1. Mg5ZnO6 in R32, P substituting for O (site 1 of 3), 1 in 24: r2SCAN+rVV10 total spin moment ms of the cell 1 Bohr magnetons, maximum local spin moment 0.422 Bohr magnetons
2. hexagonal YGaO3 in P63cm, Se-for-Ga substitution, 1 out of 6: HLE17 total spin moment ms of the cell 1.008 Bohr magnetons
3. MgVO3 in Cmcm, N-for-O substitution (2-fold site), 1 out of 24: r²SCAN total spin moment ms of the cell 7 Bohr magnetons, maximum local spin moment 0.790 Bohr magnetons
4. LaYRu4 in F-43m, Co substituting for Ru, 1 in 16: PBEsol (remark: doubtful) total spin moment ms of the cell 0.706 Bohr magnetons, maximum local spin moment 0.844 Bohr magnetons
5. CuSiO3 in Pmma, As-for-Cu substitution, 1 out of 6: rVV10 (remark: not the ground state) total spin moment ms of the cell 4 Bohr magnetons, maximum local spin moment 0.621 Bohr magnetons
6. Sr2HfSnO6 in I4/m, In-for-Sn substitution, 1 out of 4: mBJ total spin moment ms of the cell 0.997 Bohr magnetons, maximum local spin moment 0.174 Bohr magnetons
7. In6Se5S in P3m1, Zn substituting for In (site 2 of 6), 1 in 18: DD-RSH-CAM (remark: doubtful) total spin moment ms of the cell 1 Bohr magnetons
8. BiGaO3 in P21/c, neutral Ga vacancy, 40-atom cell: LMBJ total spin moment ms of the cell 1 Bohr magnetons, maximum local spin moment 0.261 Bohr magnetons